Calculated properties

| formula | case | method | result |
|---|---|---|---|
| Al(NEt2)3 adsorbed on bare Cu(111) | 0.67 intact molecules per nm² | vdW-DF2 | closest bonding distance of adsorbate N to surface Cu 2.42 Å |
| HNMe2 adsorbed on bare Cu2O(111) | 0.81 intact molecules per nm² | r2SCAN+rVV10 | closest bonding distance of adsorbate N to surface Cu 1.93 Å; largest Δr(C–N) upon adsorption 0.028 Å |